Simulation summary

DFT-PBE predicts that lutetium aluminum boride (LuAlB$_{8}$) (Cmmm) has a formation energy of -0.10 eV per atom.
DFT-r2SCAN predicts that holmium magnesium palladium hydride (HoMgPdH) (P-62m) has a formation energy of -0.57 eV per atom.
DFT-r2SCAN predicts that MgBe5P4 (P21/c) has a formation energy of -0.45 eV per atom.
DFT-r2SCAN gives the Mn-Ni-Al compound Mn$_{3}$Ni$_{4}$Al (R-3m) a formation energy of -0.38 eV per atom.
r²SCAN+U+rVV10 predicts that Tl$_{3}$CrBrCl$_{4}$ (P4/mbm) has a formation energy of -1.14 eV per atom.
r²SCAN+rVV10 gives rubidium lutetium fluoride (RbLu$_{2}$F$_{7}$) (C2/m) a formation energy of -4.11 eV per atom.
DFT-PBE predicts that EuGd3Al4 (I4/mmm) has a formation energy of -0.36 eV per atom.
r²SCAN+rVV10 predicts that Cs2S2 (P-62m) has a formation energy of -1.15 eV per atom.
r²SCAN+U predicts that manganese titanium ruthenium oxide (Mn$_{2}$TiRuO$_{6}$) (P-1) has a formation energy of -2.18 eV per atom.
r²SCAN+U+rVV10 predicts that MgMn$_{3}$NCl$_{5}$ (P-1) has a formation energy of -1.42 eV per atom.
DFT-r2SCAN predicts that ScZrAl4 (P63mc) has a formation energy of -0.56 eV per atom.
DFT-r2SCAN gives palladium vanadium telluride (PdVTe) (I-4m2) a formation energy of -0.16 eV per atom.
r²SCAN+D4 predicts that cubic GeTe (Fm-3m) has a formation energy of -0.01 eV per atom. Measurements on GeTe (R3m) find a formation enthalpy of -7.8 kcal/mol (298 K).
r²SCAN+rVV10 gives L21 Co$_{2}$NbAl a formation energy of -0.45 eV per atom.
DFT-PBE predicts that nickel manganese chromium oxide (NiMnCr$_{2}$O$_{6}$) (R3) has a formation energy of -1.64 eV per atom.
r²SCAN+rVV10 gives cesium potassium bismuth bromide (Cs$_{2}$KBiBr$_{6}$) (I4/m) a formation energy of -1.59 eV per atom.